Calculated properties

[r²SCAN+SOC] Ti6PtGe2 in P-62m, (10-10) facet, 18.6 Å film: vacuum work function = 4.08 eV
[PBEsol] Sn2GeSi in Cm, neutral Si-site vacancy (site 3 of 3), 24-atom cell: N(E) within ~0.4 eV of E_F = 0.240 states/eV per atom
[optB86b-vdW] MgZrSb2 in P-3m1 (remark: doubtful: it includes the strain energy of another functional's geometry): E_f = -0.53 eV per atom
[LDA] CaIr2Al9 in P6/mmm: N(E) within ~0.4 eV of E_F = 0.214 states/eV per atom
[HSE06] MgP2 in P43212, Ca replacing Mg, 1 in 16: calculated largest energy gap near the Fermi level = 2.016 eV, calculated E_LUMO − E_HOMO = 2.016 eV
[PBEsol] IrCo4Al5 in P4/mmm, (1 1 0) facet, 4.1 Å film: vacuum work function = 4.87 eV
[PBEsol] Ni3InSn2 in P6/mmm, neutral Sn-site vacancy, 36-atom cell, from the pure elements: E_form = 2.31 eV
[r2SCAN] InAl3PAs3 in Pmm2, Mg substituting for In, 1 in 4: a-axis lattice constant = 4.007 Å, length of lattice vector b = 4.018 Å, length of lattice vector c = 11.64 Å, average distance from the dopant site to its 4 nearest neighbors = 2.570 Å, relative variation of the volume per atom = -0.436 %
[r2SCAN] RuRh2Pt in I-4m2, (100) surface, 5.7 Å film: vacuum work function = 5.06 eV
[HSE06] LaAgPb in P63mc, (11-20) surface, 9.7 Å film: vacuum work function = 3.38 eV
[sX-LDA] Sr2SiF8 in C2/m: calculated VBM–CBM gap = 8.87 eV
[r2SCAN] ZrIrCuAl in F-43m, neutral Ir-site vacancy, 32-atom cell: average outward relaxation of the first-neighbor shell around the defect = -0.031 Å, maximum atomic displacement in the host lattice = 0.127 Å